Simulation summary

α-cristobalite SiO2(101) with 4.9 single silanols per nm², O atom (in C8H21HfO4; bonded to H, C and Hf; donating an H bond to O) of reacted Hf(OEt)4 (turned into C8H21HfO4 (with H from the slab, on O)), coverage 0.61 per nm²
functional: r²SCAN ΔSCF on r²SCAN+rVV10 geometries
remark: its lab check passed, but had no case like this; other products may be lower
O 1s XPS binding energy referred to the vacuum level of the surface before adsorption and calibrated to a single measured peak: 538.83 eV
ΔBE(O 1s) vs. the substrate peak: 0.86 eV
initial-state contribution to the O 1s core-level shift relative to the substrate peak: 0.75 eV
final-state contribution to the O 1s core-level shift relative to the substrate peak: 0.11 eV